With harmonic transition-state theory on rev-vdW-DF2, we obtain for the reaction Ru(dmpd)2* + H* → Ru(dmpd)* + Hdmpd* on Ru(0001) precovered with 10.1 H per nm² (1.59 nm² cell, Hdmpd: 2,4-dimethyl-1,3-pentadiene, dmpd: 2,4-dimethylpentadienyl) (remark: this method missed its lab check on clean surfaces' barriers; the search may have missed a lower arrangement of the layer; the path may rise further; the barrier may be too low, as DFT didn't follow the whole path; a lower path may have been missed; only an estimate, as no saddle converged; may be too fast, as any rise to the separated fragments isn't counted) a log10 of the forward rate constant in s⁻¹ at 200 °C, per site at unit coverages of -0.6, a log10 of the forward rate constant in s⁻¹ at 300 °C, per site at unit coverages of 1.9 and a log10 of the forward rate constant in s⁻¹ at 400 °C, per site at unit coverages of 3.8.